Calculated properties

Formula; Space group; Case; Functional; Remark; Common logarithm of the vacancy content per matrix atom that puts half of the N in N–vacancy complexes at 100 °C; Common logarithm of the vacancy content per matrix atom that puts half of the N in N–vacancy complexes at 400 °C; Common logarithm of the vacancy content per matrix atom that puts half of the N in N–vacancy complexes at 800 °C
hexagonal vanadium aluminum carbide; No. 194; N trapped at a vacancy of V; r2SCAN; not checked against measurements; -3.0; -2.3; -2.0